DFT results

At the PET-OMat-S+D3(BJ) (machine-learned potential) level, MgZn4O5 (#119) (P = 5 GPa) shows an atomic volume of 12 Å^3/atom.